Calculated properties

InGaZnO4 (R3m) with Tl on 6.25% of the Zn sites (7.7×10²⁰ cm⁻³), crystal with Ga and Zn in separate layers, periodic array of neutral dopants, at the undoped r2SCAN lattice, no spin-orbit coupling
functional: TASK on r2SCAN geometries
remark: not checked against measurements; its carriers are neither clearly free nor bound
shift on doping of the lowest level into which the conduction band edge splits: -0.280 eV
spectral weight of the lowest level into which the conduction band edge splits: 85 %
shift on doping of the second-lowest level into which the conduction band edge splits: 1.037 eV
spectral weight of the second-lowest level into which the conduction band edge splits: 14 %

α-cristobalite SiO2(101) with 4.9 Q³ silanols/nm², O atom (bonded to C and Ti; one of 4 alike) of intact adsorbed Ti(OEt)4, adsorption density 0.61 nm⁻²
functional: HSE06 ΔSCF on r2SCAN+rVV10 geometries
remark: not checked against measurements
core-level O 1s binding-energy shift (relative to O bonded to C and Ti in gaseous Ti(OEt)4): 0.05 eV

reaction of BCl2F with HF to form BClF2 and HCl in the gas phase
functional: PBE0-D3(BJ)//ωB97X-D3(BJ)
reaction enthalpy at 298 K: -60.4 kJ/mol

Si substituting for Ru at the coincidence interface of RuAl(110) with Si-terminated 3C-SiC(111), substituting on the most open Ru site, one solute atom per 1.64 nm², matched at 13:20 surface cells, rotated by 16.1°, SiC strained by 0.8% and -1.3%
functional: DFT-r2SCAN
remark: not checked against measurements; an idealized interface, with no sites tried inside the SiC; the host has moments that may be an artifact
segregation energy from a substitutional site in bulk RuAl (negative if bound): 0.51 eV

Si–Ge bond cleavage in Si(GeH3)(SiH3)(OH)-GeH3 (a cluster model of SiGe) by OH⁻ in aqueous solution, with 3 extra explicit water molecules and 1 M etchant, via an associative route
functional: LC-ωPBE-D3(BJ)/SMD//B3LYP-D4
remark: this method missed its lab check
Gibbs energy of the reactant complex relative to the separated reactants (25 °C): -11.3 kJ/mol
Gibbs energy of the first transition state relative to the separated reactants (Si-O forms, 25 °C): 52.0 kJ/mol
Gibbs energy of the first intermediate relative to the separated reactants (adduct, 25 °C): 21.0 kJ/mol
Gibbs energy of the second intermediate relative to the separated reactants (with the bond broken and a new group on the center, 25 °C): 5.7 kJ/mol
Gibbs energy of the third transition state relative to the separated reactants (H transfer, 25 °C): 13.7 kJ/mol
Gibbs energy of the product complex relative to the separated reactants (25 °C): -68.8 kJ/mol

cubic zinc telluride (ZnTe) (No. 216), antiphase domain boundary on (112), with a lateral rigid-body shift off the ideal structure, averaged over both inequivalent boundaries
functional: PBEsol on r2SCAN geometries
remark: not checked against measurements
fault energy: 1263 mJ/m²

TiN/o-Hf0.5Zr0.5O2/TiN stack in short circuit ((001)-oriented Pca2_1 film, N-terminated (111) electrodes), 8 cation planes thick, ordered alloy, rock-salt TiN strained to fit the film, abrupt single-domain model, polarization counted from cubic fluorite, with 1 O removed for each outermost cation at its top interface, at the top electrode
functional: PBEsol on r2SCAN+rVV10 geometries
remark: the same calculation in r2SCAN+rVV10 missed its lab check; an electrode reconstructed; includes any change in the interface's bonding
change in the electron barrier on polarization switching (pointing away from the electrode minus toward it): 1.53 eV

O/Ta(110) with 6.5 O atoms nm⁻² adsorbed on the originally clean surface, reaction 1/2 O2(g) → O(surface), surface unit cell of 0.92 nm²
functional: RPBE//r2SCAN+rVV10
remark: r2SCAN+rVV10 missed its lab check
mean reaction energy (from zero up to this coverage): -4.53 eV
mean reaction energy (from 4.3 per nm² up to this coverage): -4.35 eV

wurtzite zinc oxide (No. 186), Ag(Zn)–N(O) pair, charge +3, spin 1/2, about Cs symmetry, nucleus: O with 3 Zn at 1.93 to 2.02 Å and 1 Ag at 2.00 Å, 3.11 Å from the atom with the most spin, mean of 2 alike
functional: DD-PBE0 on HSE06 geometries
isotropic ¹⁷O hyperfine coupling a: 2.06 MHz
axial ¹⁷O hyperfine coupling b (A∥ = a + 2b): 6.82 MHz
quadrupole coupling eQVzz/h of ¹⁷O: -2.63 MHz
net spin on the atom (in its Voronoi cell): -0.041 electrons

m-hafnium oxide, S(O)–H(i) pair, O sublattice position coordinated by 3 Hf atoms, mean separation 2.08 Å, total spin magnetization 1 μB (charge state 0), 0 μB (charge state -1)
functional: DD-r2SCAN + one-dimensional multiphonon theory with HSE06 coupling
remark: one charge is never the lowest (negative U); from an extrapolated curve; depends on where the coupling is taken; such values missed their lab check badly, and real capture can be far faster
direct multiphonon capture cross-section at 300 K (electron capture at charge 0): 1.1e-17 cm²

bare, unpassivated (100) TiN, surface Ti atom (bonded to 5 N, and to N of the adsorbate; 0.2 Å above the adsorbate-free surface's top heavy atom) beside the adsorbed product of the step NH3 → NH2* + H* (NH3 dissociates at a bond to H), adsorption density 0.86 nm⁻²
functional: PBEsol ΔSCF on r2SCAN+rVV10 geometries
remark: its lab check passed, but had no case like this; the program warned about the relaxation's electronic state; the product may have lower forms
core-level Ti 2p3/2 binding-energy shift (relative to the substrate's own line): 0.54 eV

the aqueous reaction HF + GeH2F(SiH3) → GeH2F2 + SiH4, undissociated molecules at 1 mol/L in pure water, no explicit solvent
functional: ωB97M-V/C-PCM//B3LYP-D4
remark: checked against only a few measurements
Gibbs energy of reaction at 25 °C: -54.0 kJ/mol

tetragonal iridium oxide (IrO2) (No. 136), interstitial chlorine diffusion, host O pushed off its site and replaced by Cl in the relaxed initial state
functional: r2SCAN+rVV10 on rescaled r2SCAN geometries
remark: not checked against measurements; an unconverged hop may be higher; a lower path may have been missed; reaching this path from the most stable site may cost more
migration barrier for diffusion along [001] (without zero-point energy): 0.50 eV
migration barrier for diffusion along [001] (with zero-point energy from r2SCAN): 0.47 eV

V_O+H complex in a-GaSnO with Ga:Sn = 1:1, +1 charge state, H–Sn bond lengths 1.93 Å and 2.04 Å, shortest H···O distance 2.69 Å
functional: DFT-r2SCAN
remark: a learned potential made the glass; this method's wavenumbers just missed their lab check
highest harmonic wavenumber of H: 1190 cm-1
Bader charge of H: -0.45 e

beta-silicon carbide, Cu(Si) defect, 3C polytype, charge -2, spin 1/2, about C1 symmetry, nucleus: C with 3 Si at 1.81 to 1.83 Å and 1 Cu at 2.02 Å, 2.02 Å from the atom with the most spin
functional: DFT-HSE06
isotropic ¹³C hyperfine coupling a: 25.1 MHz
axial ¹³C hyperfine coupling b (A∥ = a + 2b): 10.4 MHz
net spin on the atom (in its Voronoi cell): 0.102 electrons
net s spin on the atom (in its PAW sphere): 0.005 electrons
net p spin on the atom (in its PAW sphere): 0.054 electrons

monoclinic IGZO (InGaZnO4) (No. 10), V(In)–H(i) pair, ordered-cation cell, In site, coordination number 6 (O), d_avg = 2.19 Å, M = 1 μB (q = +1), M = 0 μB (q = 0)
functional: DFT-r2SCAN
remark: one charge is never the lowest (negative U); the spin is unsure; such barriers missed their lab check, and real ones can be far lower
classical capture barrier from the configuration-coordinate curves (electron capture at charge +1): 0.00 eV